{"formula": "a-GaZnO (Ga:Zn = 1:2)", "case": "quenched sample no. 6, free of defects", "xc": "r2SCAN ΔSCF", "remark": "such values missed their lab check; a learned potential made the glass", "change in the mean binding-energy difference O 1s less Ga 2p (relative to crystalline β-Ga2O3) [eV]": -0.15, "change in the mean binding-energy difference O 1s less Zn 2p (relative to crystalline ZnO) [eV]": -0.20}
{"formula": "an O vacancy near the interface of amorphous La2O3 on amorphous SiO2", "case": "2.4 Å into the amorphous La2O3 from interface 1", "xc": "TASK", "remark": "one site in one model; a lower structure may be missing; the same calculation in HSE06 missed its lab check", "transition level above valence band of amorphous La2O3 (+2/+1) [eV]": 2.88}